Within PET-OMat-S (machine-learned potential), MnBaGe (P4/nmm) ((100) plane strained biaxially by -2%) is found to have a min. optical phonon freq. at Γ (imag. as negative) of 53.19 1/cm. Al5N3P2 (R-3m) was studied in PET-OMAD-S (machine-learned potential), where its min. optical phonon freq. at Γ (imag. as negative) equals 127.9 1/cm. Within PET-OMat-S+D3(BJ) (machine-learned potential), CdGePAs (I212121) is found to have a min. optical phonon freq. at Γ (imag. as negative) of 44.68 1/cm. TaCrC (P3m1) was studied in hybrid DFT (HSE06) (remark: doubtful: the cells may be in different spin or electronic states, so their differences needn't come from the stated change), where its min. optical phonon freq. at Γ (imag. as negative) equals 191.7 1/cm.